ordered Hf0.5Ti0.5O2 [I-4m2, #119], (001) plane strained biaxially by +1.5%, remaining dimensions unchanged / GGA-PBE / elastic strain energy: 7.332 meV/atom / average in-plane stress (tensile positive): 6.204 GPa